{"compound": "ZnSr2F6", "space_group": "#64", "system": "CB electrons", "method": "HSE06 + SOC", "highest power factor normalised by the relaxation time at 300 K [×10¹⁰ W/(m K² s)]": 3.2, "highest power factor normalised by the relaxation time at 600 K [×10¹⁰ W/(m K² s)]": 8.8, "highest power factor normalised by the relaxation time at 900 K [×10¹⁰ W/(m K² s)]": 15}
{"compound": "kesterite ZnCu2GeSe4", "system": "CB electrons", "method": "HSE06 + SOC", "highest power factor normalised by the relaxation time at 300 K [×10¹⁰ W/(m K² s)]": 4.2, "highest power factor normalised by the relaxation time at 600 K [×10¹⁰ W/(m K² s)]": 13, "highest power factor normalised by the relaxation time at 900 K [×10¹⁰ W/(m K² s)]": 24}
{"compound": "Ni4Zr3Sb2As2", "space_group": "#121", "system": "hole-type charge carriers", "method": "r2SCAN + SOC", "remark": "The undoped crystal's own electrons and holes change the coefficient by 10 μV/K or more up to 10¹⁸ per cm³ at 600 K and up to 10²⁰ at 900 K, and the second set's often at heavier doping and lower temperature too. Those values, of which some even have their sign reversed, hang on the gap, and on giving electrons and holes the same relaxation time. r2SCAN usually makes a gap too narrow. HSE06 gives these bands a gap of 0.75 eV", "highest power factor normalised by the relaxation time at 300 K [×10¹⁰ W/(m K² s)]": 14, "highest power factor normalised by the relaxation time at 600 K [×10¹⁰ W/(m K² s)]": 31, "highest power factor normalised by the relaxation time at 900 K [×10¹⁰ W/(m K² s)]": 39}
{"compound": "K2CN2", "space_group": "#12", "system": "CB electrons", "method": "r2SCAN + SOC", "highest power factor normalised by the relaxation time at 300 K [×10¹⁰ W/(m K² s)]": 3.6, "highest power factor normalised by the relaxation time at 600 K [×10¹⁰ W/(m K² s)]": 9.9, "highest power factor normalised by the relaxation time at 900 K [×10¹⁰ W/(m K² s)]": 18}
{"compound": "Cd2As3I", "space_group": "#15", "system": "hole-type charge carriers", "method": "HSE06 + SOC", "highest power factor normalised by the relaxation time at 300 K [×10¹⁰ W/(m K² s)]": 14, "highest power factor normalised by the relaxation time at 600 K [×10¹⁰ W/(m K² s)]": 32, "highest power factor normalised by the relaxation time at 900 K [×10¹⁰ W/(m K² s)]": 42}
{"compound": "SmO2H2Cl", "space_group": "#62", "system": "hole-type charge carriers", "method": "r2SCAN + SOC", "highest power factor normalised by the relaxation time at 300 K [×10¹⁰ W/(m K² s)]": 7.2, "highest power factor normalised by the relaxation time at 600 K [×10¹⁰ W/(m K² s)]": 20, "highest power factor normalised by the relaxation time at 900 K [×10¹⁰ W/(m K² s)]": 30}
{"compound": "PtOF2", "space_group": "#29", "system": "CB electrons", "method": "HSE06 + SOC", "highest power factor normalised by the relaxation time at 300 K [×10¹⁰ W/(m K² s)]": 6.1, "highest power factor normalised by the relaxation time at 600 K [×10¹⁰ W/(m K² s)]": 15, "highest power factor normalised by the relaxation time at 900 K [×10¹⁰ W/(m K² s)]": 29}
{"compound": "BaCa(CO3)2", "space_group": "P21/m", "system": "electrons", "method": "r2SCAN + SOC", "highest power factor normalised by the relaxation time at 300 K [×10¹⁰ W/(m K² s)]": 9.6, "highest power factor normalised by the relaxation time at 600 K [×10¹⁰ W/(m K² s)]": 20, "highest power factor normalised by the relaxation time at 900 K [×10¹⁰ W/(m K² s)]": 26}
{"compound": "Ga2CaBa2As4", "space_group": "#12", "system": "hole-type charge carriers", "method": "HSE06 + SOC", "highest power factor normalised by the relaxation time at 300 K [×10¹⁰ W/(m K² s)]": 17, "highest power factor normalised by the relaxation time at 600 K [×10¹⁰ W/(m K² s)]": 37, "highest power factor normalised by the relaxation time at 900 K [×10¹⁰ W/(m K² s)]": 50}
{"compound": "LaSeF", "space_group": "P-6m2", "system": "electrons", "method": "HSE06 + SOC", "highest power factor normalised by the relaxation time at 300 K [×10¹⁰ W/(m K² s)]": 2.4, "highest power factor normalised by the relaxation time at 600 K [×10¹⁰ W/(m K² s)]": 6.7, "highest power factor normalised by the relaxation time at 900 K [×10¹⁰ W/(m K² s)]": 12}
{"compound": "Li10B14O25Cl2", "space_group": "#196", "system": "hole-type charge carriers", "method": "r2SCAN + SOC", "remark": "The holes are so heavy that they may hop rather than move in bands, which the calculation assumes", "highest power factor normalised by the relaxation time at 300 K [×10¹⁰ W/(m K² s)]": 15, "highest power factor normalised by the relaxation time at 600 K [×10¹⁰ W/(m K² s)]": 13, "highest power factor normalised by the relaxation time at 900 K [×10¹⁰ W/(m K² s)]": 11}
{"compound": "HfZr2Pt4Sb4", "space_group": "I-42m", "system": "electrons", "method": "HSE06 + SOC", "highest power factor normalised by the relaxation time at 300 K [×10¹⁰ W/(m K² s)]": 8.7, "highest power factor normalised by the relaxation time at 600 K [×10¹⁰ W/(m K² s)]": 29, "highest power factor normalised by the relaxation time at 900 K [×10¹⁰ W/(m K² s)]": 51}
{"compound": "GaY3C", "space_group": "#221", "system": "hole-type charge carriers", "method": "HSE06 + SOC", "highest power factor normalised by the relaxation time at 300 K [×10¹⁰ W/(m K² s)]": 6.8, "highest power factor normalised by the relaxation time at 600 K [×10¹⁰ W/(m K² s)]": 22, "highest power factor normalised by the relaxation time at 900 K [×10¹⁰ W/(m K² s)]": 33}
{"compound": "OsPS", "space_group": "#14", "system": "CB electrons", "method": "r2SCAN + SOC", "remark": "The undoped crystal's own electrons and holes change the coefficient by 10 μV/K or more up to 10¹⁹ per cm³ at 900 K, and the second set's often at heavier doping and lower temperature too. Those values hang on the gap, and on giving electrons and holes the same relaxation time. r2SCAN usually makes a gap too narrow. HSE06 gives these bands a gap of 1.56 eV", "peak thermoelectric power factor per relaxation time at 300 K for a thermopower magnitude of 100 μV/K or more [×10¹⁰ W/(m K² s)]": 8.4}
{"compound": "Mg2SeS", "space_group": "#122", "system": "hole-type charge carriers", "method": "r2SCAN + SOC", "highest power factor normalised by the relaxation time at 300 K [×10¹⁰ W/(m K² s)]": 16, "highest power factor normalised by the relaxation time at 600 K [×10¹⁰ W/(m K² s)]": 32, "highest power factor normalised by the relaxation time at 900 K [×10¹⁰ W/(m K² s)]": 42}
{"compound": "Al2CTe", "space_group": "#122", "system": "CB electrons", "method": "HSE06 + SOC", "highest power factor normalised by the relaxation time at 300 K [×10¹⁰ W/(m K² s)]": 2.4, "highest power factor normalised by the relaxation time at 600 K [×10¹⁰ W/(m K² s)]": 8.8, "highest power factor normalised by the relaxation time at 900 K [×10¹⁰ W/(m K² s)]": 20}